DFT results

- rhombohedral Y₃AlSb₄ [R3m]: MS-PBEl effective mass of electrons 0.14 m_0
- orthorhombic Be₂CdSSe₂ [Cmc2₁]: DFT (r2SCAN) effective mass of electrons 0.28 m_0
- triclinic Si₄SeS₅O₂ [P1]: DFT (r2SCAN) effective mass of electrons 0.62 m_0
- YBiO4 [P2/c]: DFT (LDA) effective mass of electrons 0.34 m_0
- Pb3CdS4 [C2/m]: DFT (LDA) (remark: doubtful) effective mass of electrons 0.22 m_0
- trigonal BaBiSbO₆ [P312]: DFT (r2SCAN) effective mass of electrons 0.51 m_0
- MgZrIrAl [F-43m]: hybrid DFT (HSE06) effective mass of electrons 1.14 m_0
- BeZnCd4Se6 [Cm]: hybrid DFT (HSE06) effective mass of electrons 0.14 m_0
- cubic VCoSi [F4̄3m]: TASK effective mass of electrons 0.39 m_0
- tetragonal LaYV₂O₈ [I4̄m2]: r²SCAN+D3(BJ) effective mass of electrons 1.20 m_0
- CaSb2SnO6 [R3]: DFT (PBEsol) (remark: doubtful) effective mass of electrons 0.88 m_0
- Sr3CaH8 [I4/mmm]: HSE12s effective mass of electrons 0.51 m_0